Calculated properties

With PBE, we obtain for YAlSi$_2$O$_7$ (space group No. 12) (remark: doubtful) a hole mass (harmonic mean over directions) of 2.463 m_e. With rSCAN, we obtain for HfSi2O6 (space group C222) (remark: doubtful) a hole mass (harmonic mean over directions) of 1.966 m_e. With PBE, we obtain for HfGe$_2$SiO$_8$ (space group No. 3) (remark: doubtful) a hole mass (harmonic mean over directions) of 1.623 m_e. Calculations on Li$_2$SrGeS$_4$ (space group No. 121) ((001) in-plane biaxial strain of -0.8%) with PBE+D3 yield a hole mass (harmonic mean over directions) of 0.830 m_e, an energy relative to the unstrained cell of 0.723 meV/atom and a mean in-plane stress, positive in tension of -0.692 GPa. With PBE+D3, we obtain for SnGe3O8 (space group Cmmm) (-2.4% uniaxial strain along [010]) a hole mass (harmonic mean over directions) of 1.333 m_e. Calculations on a 2D sheet of cadmium diiodide (biaxial in-plane strain ε = -1%) with r2SCAN (remark: doubtful) yield a hole mass (harmonic mean over directions) of 0.810 m_e. With rev-vdW-DF2, we obtain for KLiTa2O6 (space group R3) a hole mass (harmonic mean over directions) of 1.546 m_e. Calculations on Ta$_3$VO$_{10}$ (space group No. 6) with SCAN yield a hole mass (harmonic mean over directions) of 3.066 m_e. Calculations on beta-carborundum (strained +1.2% in shear between [001] and [110]) with GFN1-xTB (tight binding) yield a hole mass (harmonic mean over directions) of 0.725 m_e, an energy relative to the unstrained cell of 0.909 meV/atom and a shear stress of 2.122 GPa. When unstrained SiC (3C, F-43m) is measured, the hole mass is 0.45 m_e. Calculations on Ga$_2$S$_2$Te (space group No. 109) ((001) in-plane biaxial strain of +3.6%) with LDA (remark: doubtful) yield a hole mass (harmonic mean over directions) of 1.992 m_e. Calculations on monoclinic GaAlO3 (space group C2/m) (+6.75% shear strain between [001] and [010]) with LDA (remark: doubtful) yield a hole mass (harmonic mean over directions) of 4.059 m_e. With PBE+D3(BJ), we obtain for KAgBrI (space group No. 160) a hole mass (harmonic mean over directions) of 0.847 m_e. Calculations on ordered WS$_{0.25}$Se$_{1.75}$ (space group No. 6) ((001) in-plane biaxial strain of -0.5%) with GFN1-xTB (tight binding) yield a hole mass (harmonic mean over directions) of 0.840 m_e, an energy relative to the unstrained cell of 0.596 meV/atom and a mean in-plane stress, positive in tension of -1.050 GPa. Calculations on Ca$_2$ZrSnO$_6$ (space group No. 38) with BLYP (remark: doubtful) yield a hole mass (harmonic mean over directions) of 1.701 m_e. Calculations on Ga$_3$AlPAs$_3$ (space group No. 8) ((010) in-plane biaxial strain of +2.4%, no out-of-plane cell relaxation) with GLLB-SC yield a hole mass (harmonic mean over directions) of 0.167 m_e. With PBEsol, we obtain for HfTi3O8 (space group Cm) a hole mass (harmonic mean over directions) of 1.377 m_e. Calculations on magnesium monosulfide (space group No. 186) with AM05 yield a hole mass (harmonic mean over directions) of 0.763 m_e. Calculations on α-NaS (space group P-62m) (+3% uniaxial strain along [11-20]) with PBE yield a hole mass (harmonic mean over directions) of 1.011 m_e. With LDA+SOC, we obtain for 4H-germanium carbide ((0001) in-plane biaxial strain of -2%) a hole mass (harmonic mean over directions) of 0.470 m_e. Calculations on WMo$_3$S$_3$Se$_5$ (space group No. 156) ((0001) in-plane biaxial strain of +3%) with PBE+D3(BJ) yield a hole mass (harmonic mean over directions) of 0.822 m_e, an energy relative to the unstrained cell of 24.43 meV/atom and a mean in-plane stress, positive in tension of 6.695 GPa. Calculations on Al$_5$InGa$_2$Sb$_2$As$_6$ (space group No. 6) (ε_[010] = +2%, uniaxial) with PBEsol yield a hole mass (harmonic mean over directions) of 0.306 m_e, an energy relative to the unstrained cell of 2.709 meV/atom and a uniaxial stress, positive in tension of 1.768 GPa. With r2SCAN, we obtain for Li$_2$Pt$_4$BiAsO$_8$ (space group No. 99) a hole mass (harmonic mean over directions) of 0.590 m_e. Calculations on silver orthovanadate (space group No. 15) ((001) in-plane biaxial strain of +3%) with revTPSS yield a hole mass (harmonic mean over directions) of 1.173 m_e, an energy relative to the unstrained cell of 3.585 meV/atom and a mean in-plane stress, positive in tension of 1.530 GPa. With LDA, we obtain for Hf2Sn2PtS10 (space group P3m1) a hole mass (harmonic mean over directions) of 1.627 m_e.